| Crystal | Symmetry | Case | Method | Remark | Enthalpy of formation [eV atom⁻¹] |
|---|---|---|---|---|---|
| HfRuN2 | P3m1 | - | RPBE | doubtful: the cells may differ in a second way, such as a distortion that only some of them made, so their differences needn't come from the stated change | -0.22 |
| CdHgTe2 | P3m1 | P3m1 order with 25% unlike pairs | PET-MAD-S 1.6 (machine-learned potential) | - | -0.39 |